At the PET-OMAD-S (machine-learned potential) level, intermetallic MgAuIn (F-43m, cubic) shows a longitudinal sound speed in the polycrystalline material of 3.365 km s⁻¹, a polycrystalline shear wave velocity of 1.606 km s⁻¹ and a Θ_D (elastic) of 191.4 K.

According to DFT (PBEsol), Ca6Pd2SbAu3 (Immm, orthorhombic) has a longitudinal sound speed in the polycrystalline material of 3.523 km s⁻¹, a polycrystalline shear wave velocity of 1.835 km s⁻¹ and a Θ_D (elastic) of 215.2 K.

At the DFT (PBEsol) level, ZnAsS (Pmn21) shows a longitudinal sound speed in the polycrystalline material of 4.610 km s⁻¹, a polycrystalline shear wave velocity of 2.341 km s⁻¹ and a Θ_D (elastic) of 296.6 K.

At the PET-OMAD-S (machine-learned potential) level, the strontium tin oxide Sr6SnO8 (Fm-3m, cubic) shows a longitudinal sound speed in the polycrystalline material of 5.615 km s⁻¹, a polycrystalline shear wave velocity of 3.213 km s⁻¹ and a Θ_D (elastic) of 413.0 K.

According to PET-OMAD-S (machine-learned potential), Ba2NiSbO6 (Fm-3m) has a longitudinal sound speed in the polycrystalline material of 5.954 km s⁻¹, a polycrystalline shear wave velocity of 3.393 km s⁻¹ and a Θ_D (elastic) of 479.5 K.

At the EAM (force field) level, intermetallic TiTaMo2 (F-43m, cubic) shows a longitudinal sound speed in the polycrystalline material of 5.516 km s⁻¹, a polycrystalline shear wave velocity of 2.833 km s⁻¹ and a Θ_D (elastic) of 370.4 K.

According to DFT (PBEsol), Rb2Na2Mg3ZnAs4 (Fmm2) has a longitudinal sound speed in the polycrystalline material of 3.505 km s⁻¹, a polycrystalline shear wave velocity of 2.053 km s⁻¹ and a Θ_D (elastic) of 229.4 K.

At the DFT (PBEsol) level, the indium gallium aluminum nitride In2Ga4AlN7 (Imm2, orthorhombic) shows a longitudinal sound speed in the polycrystalline material of 6.845 km s⁻¹, a polycrystalline shear wave velocity of 3.735 km s⁻¹ and a Θ_D (elastic) of 537.1 K.

At the DFT (PBEsol) level, ZnCdGeSe4 (I-4, tetragonal) shows a longitudinal sound speed in the polycrystalline material of 3.278 km s⁻¹, a polycrystalline shear wave velocity of 1.801 km s⁻¹ and a Θ_D (elastic) of 202.6 K.

According to MACE-MPA-0 (machine-learned potential), ScZnNiIn (F-43m) has a longitudinal sound speed in the polycrystalline material of 4.649 km s⁻¹, a polycrystalline shear wave velocity of 2.443 km s⁻¹ and a Θ_D (elastic) of 318.5 K.

According to DFT (PBEsol), the potassium tantalum ruthenium oxide K2TaRuO6 (Fm-3m, cubic) (remark: doubtful) has a longitudinal sound speed in the polycrystalline material of 7.531 km s⁻¹, a polycrystalline shear wave velocity of 4.392 km s⁻¹ and a Θ_D (elastic) of 632.8 K.

According to optB86b-vdW, intermetallic Pt7Al (Fm-3m, cubic) has a longitudinal sound speed in the polycrystalline material of 4.254 km s⁻¹, a polycrystalline shear wave velocity of 1.904 km s⁻¹ and a Θ_D (elastic) of 258.3 K.

At the PET-OMAD-S (machine-learned potential) level, PdCuSc2 (Fm-3m) shows a longitudinal sound speed in the polycrystalline material of 4.981 km s⁻¹, a polycrystalline shear wave velocity of 2.524 km s⁻¹ and a Θ_D (elastic) of 327.5 K.

According to SevenNet-l3i5 (machine-learned potential), intermetallic TiIrCoIn (F-43m, cubic) has a longitudinal sound speed in the polycrystalline material of 3.976 km s⁻¹, a polycrystalline shear wave velocity of 0.699 km s⁻¹ and a Θ_D (elastic) of 95.92 K.

According to DFT (PBEsol), Sr2IrPtGe6 (Amm2) has a longitudinal sound speed in the polycrystalline material of 4.307 km s⁻¹, a polycrystalline shear wave velocity of 2.334 km s⁻¹ and a Θ_D (elastic) of 285.4 K.

According to PET-OMat-S (machine-learned potential), intermetallic Nb6VPt (Pm-3, cubic) has a longitudinal sound speed in the polycrystalline material of 5.345 km s⁻¹, a polycrystalline shear wave velocity of 2.694 km s⁻¹ and a Θ_D (elastic) of 346.0 K.